Computed values

amorphous In-Ga-Zn oxide (In:Ga:Zn = 2:1:1), O atom (neighbours Ga at 1.86 Å (which has 5 O), Ga at 1.88 Å (5 O), Zn at 2.10 Å (4 O), In at 2.14 Å (6 O)), defect-free, quenched sample 8 by r²SCAN ΔSCF (remark: not checked against measurements; a learned potential made the glass) -> O 1s core-level shift (CLS) from the mean O binding energy in the pristine film 0.89 eV
clean Si0.5Ge0.5(100)-p(2×2) with buckled dimers, O atom (bonded to C) of intact adsorbed CO, surface coverage 0.82 nm⁻² by PBEsol ΔSCF on r²SCAN+rVV10 geometries (remark: not checked against measurements; one random arrangement of the alloy; less sure, as electrons probably drifted into a level that the hole pulls down) -> O 1s binding energy shift relative to O bonded to C in gas-phase CO -4.66 eV
β-phase Ga2O3(-201) with an amorphous Al2O3 overlayer, O atom (bonded to 3 Ga at 1.86 to 2.05 Å; 2.1 Å from the defect's centre; 1.6 Å into the β-Ga2O3 from the interface) at an O vacancy (charge +2; 3.1 Å into the β-Ga2O3 from the interface) in a stack by r²SCAN ΔSCF on HSE06 geometries (remark: atoms' shifts narrowly missed their lab check; one small model of the interface; the glass has partly ordered) -> ΔBE (O 1s, same atom, with defect minus without) 0.89 eV
amorphous oxide of In and Zn in the atomic ratio 1:5, O atom (neighbours Zn at 1.89 Å (which has 3 O), Zn at 1.89 Å (4 O), Zn at 1.90 Å (4 O); 3.46 Å from the defect) at an O vacancy with one H 2.2 Å away (charge -1; as H on metal; the missing O was bonded to 4 Zn; the metals nearest to the vacant site are Zn at 1.6 Å, Zn at 1.6 Å, Zn at 1.9 Å, Zn at 2.3 Å and Zn at 3.4 Å) by r²SCAN ΔSCF (remark: not checked against measurements; a learned potential made the glass; it may ionize in a larger cell; metals trap two of the electrons, and in HSE06 such forms are almost never as stable as charge +1; without the cell's charged background, about 0.2 eV higher per unit of positive charge) -> O 1s core-level shift (CLS) from the mean O binding energy in the pristine film -0.69 eV
hexagonal lanthana (P-3m1), hafnium-for-lanthanum substitution complexed with an yttrium-for-lanthanum substitution, charge +1, on the O site with 4 La at 2.37 to 2.45 Å, atom: O with 1 Hf at 2.16 Å, 1 Y at 2.54 Å and 3 La at 2.62 to 3.00 Å, 2.2 Å from the defect by HSE06 ΔSCF on r²SCAN geometries (remark: such values missed their lab check) -> O 1s XPS chemical shift vs. the equivalent site in the defect-free crystal 0.53 eV, O 1s core-level shift with respect to the site-averaged pristine bulk value 0.27 eV
clean (111)-oriented Cu2O surface, O atom (bonded to C; one of 5 alike) of intact adsorbed Mo(CO)6, surface coverage 0.81 nm⁻² by PBEsol ΔSCF on r²SCAN+rVV10 geometries (remark: not checked against measurements; another termination may be more stable; the surface is metastable, as it has a lower form; partly dissociated, with a bond stretched by over 18%; includes a rearrangement of the slab; a bond of the surface opens; less sure, as electrons probably drifted into a level that the hole pulls down) -> core-level O 1s binding-energy shift relative to O bonded to C in gaseous hexacarbonylmolybdenum -1.47 eV
non-crystalline In–Ga–Zn oxide with [In]:[Ga]:[Zn] = 10:1:1, O atom (neighbours In at 2.13 Å (which has 4 O), In at 2.21 Å (5 O), In at 2.38 Å (6 O), In at 2.40 Å (5 O); 2.5 Å from the defect) at an O vacancy (charge +2; the missing O was bonded to 4 In; nearest metals In at 2.3 Å, In at 2.5 Å, In at 2.5 Å, In at 3.1 Å and In at 3.6 Å) by r²SCAN ΔSCF (remark: not checked against measurements; a learned potential made the glass; without the cell's charged background, about 0.2 eV higher per unit of positive charge) -> O 1s core-level shift (CLS) from the mean O binding energy in the pristine film 0.42 eV
amorphous oxide of In and Ga in the atomic ratio 2:1, O atom (of a hydroxyl; neighbours In at 2.19 Å (which has 6 O), In at 2.23 Å (6 O), Ga at 2.24 Å (6 O); H at 0.981 Å; 0.98 Å from the defect) at interstitial H (charge -1; as a hydroxyl; nearest metals Ga at 2.6 Å, In at 2.7 Å, In at 2.7 Å, In at 2.8 Å and Ga at 3.0 Å) by LAK ΔSCF on r²SCAN geometries (remark: a learned potential made the glass; it may ionize in a larger cell; metals trap two of the electrons, and in HSE06 such forms are almost never as stable as charge +1; without the cell's charged background, about 0.2 eV higher per unit of positive charge) -> O 1s core-level shift (CLS) from the mean O binding energy in the pristine film 1.77 eV